Computed values

unsupported ($\bar{1}$11) nanosheet comprising 6 cationic layers of m-HfO$_2$ (P21/c), 2×1 cell, bare, 2 Y_Hf + 1 V_O per 87 Å² cell, dopants in the second cation layer
functional: LDA on r²SCAN+rVV10 geometries
remark: the same calculation in r2SCAN+rVV10 missed its lab check; includes a move of the O vacancy to the surface
energy change on moving Y from the middle of the film to this layer (negative if favorable): -0.304 eV per Y